{"formula": "rhombohedral ScInTe2", "sg": "R3m", "case": "neutral V_Te (site 1 of 2), 28-atom host supercell, chemical potentials taken from the elemental phases", "xc": "HSE06", "remark": "doubtful: it includes the strain energy of another functional's geometry", "defect formation energy [eV]": 3.2}
{"formula": "RhAl6Ge2", "sg": "P31m", "case": "neutral Ge vacancy, 54-atom cell, from the pure elements", "xc": "PBEsol", "remark": "doubtful", "defect formation energy [eV]": 1.2}
{"formula": "HfZrNi4", "sg": "F-43m", "case": "neutral Zr vacancy, 24-atom cell, from the pure elements", "xc": "PBEsol", "defect formation energy [eV]": 1.1}
{"formula": "tetragonal TiMo7", "sg": "P4/mmm", "case": "neutral Mo_Ti, 32 atoms per supercell", "xc": "r2SCAN", "electronic density of states near the Fermi level (within about 0.4 eV) [states/eV per atom]": 0.500}
{"formula": "tetragonal Ta2NbW2Mo", "sg": "I4mm", "xc": "PBEsol", "formation energy [eV/atom]": -0.1}
{"formula": "α-tin monoxide", "sg": "P4/nmm", "xc": "r²SCAN+rVV10", "electronic density of states near the Fermi level (within about 0.4 eV) [states/eV per atom]": 0.042}
{"formula": "Zr6Mn7", "sg": "R-3m", "xc": "PBEsol", "bulk modulus [GPa]": 173}
{"formula": "Y6Rh5Cu", "sg": "Cmmm", "case": "(010) surface, 21.5 Å film", "xc": "HSE06", "calculated band gap [eV]": 0.0}
{"formula": "orthorhombic Au4Si (001)", "sg": "C2221", "case": "t_film = 11.7 Å", "xc": "rMS-RPBEl", "electronic density of states near the Fermi level (within about 0.2 eV) [states/eV per atom]": 0.304}
{"formula": "YBiO2Se", "sg": "Cmcm", "xc": "LDA", "remark": "doubtful: it includes the strain energy of another functional's geometry", "formation energy [eV/atom]": -2.3}
{"formula": "tetragonal Sc4AgCu", "sg": "P4/mmm", "case": "Au_Cu, 1 out of 4", "xc": "r2SCAN", "unit cell dimension a [Å]": 3.357, "unit-cell parameter c [Å]": 11.07, "average distance from the dopant site to its 8 nearest neighbors [Å]": 2.885, "lattice volume change on a per-atom basis [%]": 0.909}
{"formula": "hexagonal molybdenum ditelluride", "sg": "P-6m2", "case": "2D form, 2L", "xc": "r²SCAN+rVV10", "ionization potential [eV]": 5.1, "observed": "MoTe2 (P63/mmc): ionisation energy = 4.9 eV ((0001) face, photoemission)"}